PbMg2O4 (Pbam), (101) surface by r²SCAN => surface formation energy 1.13 J/m²
Zn2SiO4 (I-42d) by r²SCAN => bulk modulus K 150 GPa
NaInGeO4 (Pnma) by HSE => calculated band-gap energy 4.06 eV
AlAs3Te6 (Cm) by r²SCAN, on the structure from HSEsol, of the electrons alone, at long wavelengths => refractive index from the r2SCAN meta-GGA 4.727, r2SCAN birefringence 1.507
Be2Si7S16 (I-42m) by HSE => net spin moment 0.00 μ_B/atom
tantalum niobium boride (TaNb2B2) (P4/mbm), (001) facet by r²SCAN => surface formation energy 3.64 J/m²
rock-salt PbTe (Fm-3m) by strained cells' stresses (r²SCAN+rVV10) => longitudinal elastic stiffness given to AMSET 81 GPa
LiLa2Mg3 intermetallic (R-3m), (10-11) facet by r²SCAN => surface formation energy 0.82 J/m²
Sr5V3O13 (P-3) by HSE => calculated band-gap energy 3.83 eV
gallium oxide (Ga2O3) (R-3) by an optimally tuned hybrid (PBE-based, with a spin-orbit correction) => calculated optimally tuned hybrid-functional separation between the lowest direct gap and the fundamental gap 0.09 eV
Ag2ZnSiTe4 (I-4), temperature: 600, bands: hse06, carriers: electrons, doping: 19 by AMSET without the carriers' screening of phonons (r²SCAN's bands fitted to HSE06's, with spin-orbit coupling) => fraction of electron scattering due to polar phonons in the pure crystal at 600 K 88 %, polar optical phonon scattering rate of electrons in the pure crystal at 600 K 37.7 per ps, S (AMSET, n_e = 10¹⁹ cm⁻³, T = 600 K) -206 μV/K
CdSiTe3 (P-31m), spin-orbit: if heavy by Eliashberg theory (on r²SCAN's linear response, with PBEsol's spin-orbit correction) => ξ_0 (clean limit, r2SCAN + any SOC correction) 495 nm, λ_ep⟨(ħω)²⟩ in r²SCAN, including any correction for spin–orbit coupling 101 meV²
erbium cobalt silicide (ErCoSi) (Pnma) by r²SCAN+DMFT at 600 K with a fixed double counting, paramagnetic, with an assumed rate for phonons (remark: with mostly assumed scattering) => DMFT resistivity at 600 K 120 μΩ cm, thermopower at 600 K from DMFT -2 μV/K
calcium titanium tantalum nitride (Ca4Ti2Ta3N9) (P-3m1) by r²SCAN, for the best-conducting or the mean polarisation (remark: above a zero of ε1 at 1.78 eV that is too damped to count) => lowest plasmon energy for the electric field along the most conductive direction or averaged over directions 14.18 eV
zinc-blende BAs, temperature: 300 by r²SCAN => lattice contribution to the c-axis thermal conductivity at 300 K from Boltzmann transport theory at the r2SCAN level 1415.01 W/mK, increase in κ_L from natural abundance to isotopically pure at 300 K in r2SCAN 17.6 %; vs expt.: thermal conductivity 11.4 W/(cm K) (zincblende)
aluminum vanadium oxide (AlVO4) (Cmcm) by HSE => calculated band-gap energy 4.75 eV
mercury zinc telluride (HgZn4Te5) (P21), carriers: both by HSE => minimum vertical separation between the two lowest conduction bands near the CBM (HSE06, up to 5 eV) 0.24 eV, minimum effective mass of holes over all directions at the HSE06 level 0.35 mₑ, largest eigenvalue of the HSE06 hole effective mass tensor 0.91 mₑ, assured valence-band density of states effective mass at the HSE06 level 0.42 mₑ, valence-band N_v*K* at the HSE06 level 0.9, assured p-type complexity factor at the HSE06 level 0.9
strontium lead telluride (Sr3PbTe4) (Pm-3m) by r²SCAN+rVV10 => shear modulus 23 GPa, modulus of elasticity in tension 57 GPa
manganese iron nickel boride (MnFeNi2B4) (Pm) by r²SCAN => atomic volume 8.1 Å³ per atom
BaMgMn2O6 (P-31m) by r²SCAN => calculated band-gap energy 2.66 eV
Ba2ZnSbO6 (Fm-3m) by G₀W₀@r²SCAN => G0W0/r2SCAN relative band narrowing at E_F 10 %, occupied quasiparticle bandwidth from one-shot GW on r2SCAN 6.36 eV, quasiparticle residue Z_F at the Fermi surface in G₀W₀ starting from r2SCAN 0.48
cinnabar-type HgSe (P3121) by r²SCAN+rVV10 => ρ 8.83 g/cm³, energy above the lowest-energy combination of other phases -157 meV per atom, crystal binding energy relative to isolated atoms 1.96 eV/atom; vs expt.: HgSe (F-43m): cohesive energy 344 kJ/mol (heats of formation); HgSe (sphalerite, F-43m): density 8.25 g/cm³
SnBi6Sb2Se (Imm2) by r²SCAN+rVV10 => daylight transmittance at a film thickness of 10 nm 12 %, plasmonic FOM (−Re ε/Im ε) at 633 nm 0.49, R at 633 nm 76 %, difference in %R between polarizations (λ = 633 nm) 12 points, average interband ε_2 from 800 to 2500 nm 71.9, ⟨σ_abs⟩/V over the 700–1350 nm band for a small sphere in H₂O 1.7 μm² per μm³
PbSi2O6 (P42/mnm) by r²SCAN+rVV10 => calculated band-gap energy 2.02 eV
indium gallium aluminum nitride (InGa4AlN6) (Pmm2) by r²SCAN => E_f -0.68 eV/atom
iron hafnium telluride (FeHfTe) (F-43m) by r²SCAN => bulk modulus K 155 GPa
LiErMgWN4 (Pc) by r²SCAN => atomic volume 13.4 Å³ per atom
Cu2MgTiO4 (C2/m) by r²SCAN+U => static relative permittivity 22.0
M-type YTaO4 by r²SCAN => ρ 7.54 g/cm³, energy above the lowest-energy combination of other phases -62 meV per atom, crystal binding energy relative to isolated atoms 7.47 eV/atom; vs expt.: YTaO4 (phase not stated): density 7.5 g/cm³ (Nb-activated phosphor)
NaSrCaGeN3 (C2/m) by r²SCANh => calculated band-gap energy 2.95 eV
barium oxide (BaO3) (Aea2) by r²SCAN => ion-clamped dielectric constant (r²SCAN) 2.98
copper nickel palladium oxide (Cu3NiPd2O6) (Pmna), temperature: 300, mass of: Pd, mass: 60.0 by Boltzmann equation in r²SCAN, with Pd's mass set to 60 (remark: without scattering by spins) => orientation-averaged phonon thermal conductivity at 300 K from the Boltzmann transport equation using r²SCAN and a modified mass for one element 46.11 W/mK, largest principal value of the r2SCAN BTE lattice thermal conductivity tensor at 300 K with the mass of one element artificially altered 51.33 W/mK, r2SCAN BTE phonon thermal conductivity κ_ph in the direction of poorest heat conduction at 300 K, with one element assigned a different mass 39.96 W/mK, lattice thermal conductivity anisotropy κ_max/κ_min at 300 K with one element's mass changed (BTE, r2SCAN) 1.28, κ_lat (avg., isotopically pure, 300 K, r2SCAN-BTE, mass of one element modified) 48.19 W/mK, r2SCAN phonon thermal conductivity in the a direction at 300 K from Boltzmann transport theory with one element's mass artificially altered 47.05 W/mK